First-principles data

The H–Zn complex (H$_\text{i}$–Zn$_\text{Ga}$) in GaInO$_4$Zn (space group P2/m) (Ga and Zn ordered in rows, charge 0, Cs symmetry, local vibrational mode: the highest of 3, mainly a stretch of O-H) was studied in RPBE at r²SCAN's lattice (remark: rough, as the stretch pulls hard on its neighbours), where its harmonic wavenumber equals 3451 cm-1.